Formula  Space group  Case  Functional  Nearest-neighbor distance averaged over all atoms [Å]  z_max − z_min of the slab's atomic positions [Å]  Closest atom–atom distance [Å]
MgLaAu2Zn2  P-3m1  (10-10) surface, 15.5 Å film  DFT-r2SCAN  2.721  14.21  2.518
Ca2Cu3Ga  P63/mmc  (10-10) surface, 13.8 Å film  DFT-r2SCAN  2.676  12.73  2.435
Pd2Y3 (100) surface  P4/mbm, #127  11.5 Å film  DFT-r2SCAN  2.854  9.976  2.775
KSbZn (11-20) surface  P6_3/mmc, #194  4.5 Å film  DFT-HSE06  2.796  2.934  2.510